{"formula": "Sc4BiSe3", "sg": "Pmmm", "xc": "PBEsol+SOC", "remark": "doubtful: it includes the strain energy of another functional's geometry", "formation energy from the elements [eV atom⁻¹]": -1.39}
{"formula": "monoclinic In2Ga4SeS5", "sg": "Cm", "xc": "rev-vdW-DF2", "formation energy from the elements [eV atom⁻¹]": -0.64}
{"formula": "monoclinic CsTaI6", "sg": "C2/m", "xc": "PBEsol", "formation energy from the elements [eV atom⁻¹]": -0.94}
{"formula": "tetragonal LuCrO4", "sg": "I41/amd", "case": "ferromagnetically ordered", "xc": "PBEsol", "formation energy from the elements [eV atom⁻¹]": -2.65}
{"formula": "tetragonal ordered LaAs0.125P0.375Sb0.5", "sg": "I4/mmm", "xc": "MACE-MPA-0 (machine-learned potential)", "formation energy from the elements [eV atom⁻¹]": -1.35}
{"formula": "monoclinic CuGaTe2", "sg": "Pm", "xc": "HSE06+D3(BJ)", "remark": "doubtful: it includes the strain energy of another functional's geometry", "formation energy from the elements [eV atom⁻¹]": -0.21, "experiment": "CuGaTe2 (I-42d): formation enthalpy = -168.2 kJ/mol"}
{"formula": "triclinic BaNa2GeSSe3", "sg": "P1", "xc": "PBEsol", "remark": "doubtful: it relaxed to a cell whose proportions differ from the given one's by over 8%", "formation energy from the elements [eV atom⁻¹]": -1.12}
{"formula": "orthorhombic C8H4Cr2Se8P2", "sg": "Cmce", "xc": "rVV10", "formation energy from the elements [eV atom⁻¹]": 0.64}
{"formula": "trigonal Co2Ga2Ge", "sg": "P-3m1", "xc": "MACE-MPA-0 (machine-learned potential)", "formation energy from the elements [eV atom⁻¹]": -0.26}
{"formula": "monoclinic NaO2Cl", "sg": "C2/c", "xc": "MACE-MPA-0 (machine-learned potential)", "formation energy from the elements [eV atom⁻¹]": -0.84, "experiment": "formation enthalpy = -72.65 kcal/mol (298 K)"}
{"formula": "monoclinic C6H9N3S2", "sg": "P21", "xc": "HSE06+D3(BJ)", "remark": "doubtful: it includes the strain energy of another functional's geometry", "formation energy from the elements [eV atom⁻¹]": -0.10}
{"formula": "La3FeSn", "sg": "P4mm", "xc": "r2SCAN", "formation energy from the elements [eV atom⁻¹]": -0.37}
{"formula": "tetragonal ordered In0.8Ga0.2As", "sg": "I-4", "xc": "PET-OMat-S (machine-learned potential)", "formation energy from the elements [eV atom⁻¹]": -0.25}
{"formula": "rhombohedral TlAlF6", "sg": "R-3", "xc": "r2SCAN", "formation energy from the elements [eV atom⁻¹]": -2.93}
{"formula": "tetragonal Mg2Ge5ZnO8", "sg": "P4mm", "xc": "r2SCAN+rVV10", "remark": "doubtful: it includes the strain energy of another functional's geometry", "formation energy from the elements [eV atom⁻¹]": -1.47}
{"formula": "cubic Fe2AgS4", "sg": "Fd-3m", "xc": "PBEsol", "remark": "not the ground state", "formation energy from the elements [eV atom⁻¹]": -0.37}
{"formula": "triclinic Al5GaAs5Se", "sg": "P1", "xc": "HSE06", "formation energy from the elements [eV atom⁻¹]": -0.33}
{"formula": "trigonal BaCdCu2P2", "sg": "P-3m1", "xc": "WC", "remark": "doubtful: it includes the strain energy of another functional's geometry", "formation energy from the elements [eV atom⁻¹]": -0.42}
{"formula": "rhombohedral NiMoCl6", "sg": "R-3", "xc": "SOGGA", "formation energy from the elements [eV atom⁻¹]": -0.76}
{"formula": "monoclinic ordered ZrNiSi0.75Ge0.25", "sg": "Pm", "xc": "r2SCAN+rVV10", "formation energy from the elements [eV atom⁻¹]": -0.93}
{"formula": "trigonal BiAs2Te3", "sg": "P-3m1", "xc": "HSE06+D3(BJ)", "remark": "doubtful: it includes the strain energy of another functional's geometry", "formation energy from the elements [eV atom⁻¹]": -0.02}
{"formula": "tetragonal YGe2", "sg": "I4/mmm", "xc": "optPBE-vdW", "formation energy from the elements [eV atom⁻¹]": -0.38}
{"formula": "cubic CdZrCu4", "sg": "F-43m", "xc": "HSE06", "remark": "doubtful: it includes the strain energy of another functional's geometry", "formation energy from the elements [eV atom⁻¹]": -0.14}
{"formula": "orthorhombic ordered Mg0.25Zn0.75Se0.25Te0.75", "sg": "Amm2", "xc": "MS2", "remark": "doubtful: it includes the strain energy of another functional's geometry", "formation energy from the elements [eV atom⁻¹]": -0.55}